As2Nb3P2Ta (space group Cm, monoclinic), (001) biaxial strain, ε = +1% / DFT-r2SCAN / energy relative to the unstrained cell 2.902 meV/atom / mean in-plane stress, positive in tension 2.897 GPa
AlCu2GaO4 (space group P-3m1, trigonal), (0001) biaxial strain, ε = -2% / TPSS / energy relative to the unstrained cell 9.640 meV/atom / mean in-plane stress, positive in tension -6.792 GPa
L12 FePd3 (space group Pm-3m, cubic), (001) biaxial strain, ε = -2.4% / PET-OMat-S (machine-learned potential) / energy relative to the unstrained cell 9.783 meV/atom / mean in-plane stress, positive in tension -4.661 GPa
BiLaOS2, sheet, -1.6% in-plane biaxial strain / PET-OMat-S (machine-learned potential) / energy relative to the unstrained cell 6.155 meV/atom / mean in-plane stress, positive in tension -3.862 N/m
platinum diselenide (PtSe2), sheet, +2% in-plane biaxial strain / GFN1-xTB (tight binding) / energy relative to the unstrained cell 6.937 meV/atom / mean in-plane stress, positive in tension 1.345 N/m
NZr3 (space group R-3c, rhombohedral), (0001) biaxial strain, ε = -2.25% / LDA (VWN) (remark: doubtful: it includes the strain energy of another functional's geometry) / energy relative to the unstrained cell 5.011 meV/atom
Co2PtNi2 (space group R3m), +2.4% biaxial strain in the (0001) plane, other dimensions held / EAM (force field) / energy relative to the unstrained cell 16.37 meV/atom / mean in-plane stress, positive in tension 8.682 GPa
titanium orthosilicate (TiSiO4) (space group C2, monoclinic), (001) biaxial strain, ε = +1.5% / rigid-ion Morse (force field) / energy relative to the unstrained cell 5.440 meV/atom / mean in-plane stress, positive in tension 2.882 GPa
AlMo2W (space group Ama2, orthorhombic), +1.2% uniaxial deformation along [001] / MACE-MPA-0 (machine-learned potential) / energy relative to the unstrained cell 1.950 meV/atom / uniaxial stress, positive in tension 3.347 GPa
BaO6PbZr2 (space group Pmm2, orthorhombic), +0.5% uniaxial deformation along [010] / DFT-PBEsol / energy relative to the unstrained cell 0.240 meV/atom / uniaxial stress, positive in tension 1.112 GPa
Al3GaS6 (space group R3, rhombohedral), +2.25% axial strain along [0001] at fixed cross-section / DFT-PBE / energy relative to the unstrained cell 4.638 meV/atom / uniaxial stress, positive in tension 3.656 GPa
inverse perovskite AlNTi3, (001) biaxial strain, ε = +1.5% / WC / energy relative to the unstrained cell 3.130 meV/atom / mean in-plane stress, positive in tension 3.121 GPa